Computed values

When BIr3Sc in Pm-3m, #221 (element: Ir) is calculated with PBEsol, harmonic, the root-mean-square displacement of Ir along one axis at 298 K by PBEsol is 0.063 Å.